CsCl-type AgLi, r2SCAN-optimized geometry by PBEsol -> average Fermi velocity 11.2 ×10⁵ m/s
GaZr2 in I4/mcm, r2SCAN-optimized geometry by PBEsol -> average Fermi velocity 3.85 ×10⁵ m/s
B6C3Nb7 in Cmmm, r²SCAN geometry, a < c < b setting by PBEsol -> average Fermi velocity 4.92 ×10⁵ m/s
AsCd4Cu7 in Pnnm, at the r2SCAN equilibrium geometry, lattice constants ordered c < a < b by LAK -> average Fermi velocity 6.34 ×10⁵ m/s
Pt3Sb2 in Ibam, at the r2SCAN equilibrium geometry, lattice constants ordered c < a < b by PBEsol -> average Fermi velocity 6.88 ×10⁵ m/s
γ-HZr, r2SCAN-optimized geometry by LAK -> average Fermi velocity 4.62 ×10⁵ m/s
AuBi2La in P4/nmm, r2SCAN-optimized geometry by HSE06 (remark: without dispersion, so weakly bound layers or chains may lie too far apart) -> average Fermi velocity 9.93 ×10⁵ m/s
HfNi4P2 in P42/mnm, r2SCAN structure by r²SCAN + spin-orbit coupling -> average Fermi velocity 2.77 ×10⁵ m/s
Bi5La3Ti in P63/mcm, r2SCAN-optimized geometry by PBEsol (remark: without dispersion, so weakly bound layers or chains may lie too far apart) -> average Fermi velocity 6.20 ×10⁵ m/s
PRuTi in P-62m, r2SCAN-optimized geometry by LAK -> average Fermi velocity 2.19 ×10⁵ m/s
Ga3Ti2 in P4/m, r2SCAN-optimized geometry by LAK -> average Fermi velocity 4.25 ×10⁵ m/s
Ca2Li2O10Ta3 in I4/mmm, r2SCAN-optimized geometry by r2SCAN -> average Fermi velocity 5.73 ×10⁵ m/s
GeHfMo in Pnma, geometry optimized at the r²SCAN level, axis convention b < a < c by r2SCAN -> average Fermi velocity 4.39 ×10⁵ m/s
ScNi2Ga in Fm-3m, r2SCAN structure by r2SCAN -> average Fermi velocity 5.15 ×10⁵ m/s
CdHf2 in I4/mmm, r2SCAN-optimized geometry by LAK -> average Fermi velocity 4.73 ×10⁵ m/s
CeCo4B4-type B4LuRh4, r2SCAN-optimized geometry by r2SCAN -> average Fermi velocity 4.01 ×10⁵ m/s
C15 Rh2Y, r2SCAN-optimized geometry by PBEsol -> average Fermi velocity 4.25 ×10⁵ m/s
BaSn in Cmcm, at the r2SCAN equilibrium geometry, lattice constants ordered c < a < b by PBEsol -> average Fermi velocity 4.37 ×10⁵ m/s
GeLi in I41/amd, r2SCAN-optimized geometry by r2SCAN -> average Fermi velocity 8.79 ×10⁵ m/s
Ti2P in P-62m, r2SCAN structure by LAK -> average Fermi velocity 2.27 ×10⁵ m/s
AsGaPd5 in P4/mmm, r2SCAN-optimized geometry by r2SCAN -> average Fermi velocity 7.23 ×10⁵ m/s
Sc3MgRu2 in P4/mmm, r2SCAN structure by LAK -> average Fermi velocity 5.41 ×10⁵ m/s
BaGe2Li2Mg2 in R-3m, r2SCAN-optimized geometry by r²SCAN + spin-orbit coupling (remark: its Fermi surface is small, so slight doping could change this greatly) -> average Fermi velocity 2.78 ×10⁵ m/s
Ga5Zr3 in Cmcm, geometry optimized at the r²SCAN level, axis convention b < a < c by r²SCAN + spin-orbit coupling -> average Fermi velocity 4.60 ×10⁵ m/s
Rh3Te8 in R-3, r2SCAN-optimized geometry by r2SCAN (remark: without dispersion, so weakly bound layers or chains may lie too far apart) -> average Fermi velocity 4.44 ×10⁵ m/s
CaSiZn in P63/mmc, r2SCAN-optimized geometry by PBEsol -> average Fermi velocity 4.59 ×10⁵ m/s
CaRh2Ge2 in I4/mmm, r2SCAN structure by PBEsol -> average Fermi velocity 6.66 ×10⁵ m/s
Heusler InPt2Sc, r2SCAN-optimized geometry by r2SCAN (remark: the lattice has imaginary phonons at 295 K in one or more functionals) -> average Fermi velocity 8.18 ×10⁵ m/s
Mo2IrB2 in Pnnm, r2SCAN structure, axes c < a < b by r2SCAN -> average Fermi velocity 3.55 ×10⁵ m/s
AgMgY in P-62m, r2SCAN-optimized geometry by PBEsol -> average Fermi velocity 4.05 ×10⁵ m/s
Zr3As2 in Pnma, r2SCAN structure, axes b < c < a by LAK -> average Fermi velocity 2.90 ×10⁵ m/s
B3Ru7 in P63mc, r2SCAN-optimized geometry by r²SCAN + spin-orbit coupling -> average Fermi velocity 2.05 ×10⁵ m/s